Simulation summary

[hybrid DFT (HSE06)] GaAs (gallium arsenide), Ga–Ga defect pair (Ga_{As}–Ga_{As}), charge 0, spin 1, about Cs symmetry (remark: the ground state is unsure): sum of As atomic spin populations = 0.73 electrons, sum of Ga atomic spin populations = 1.27 electrons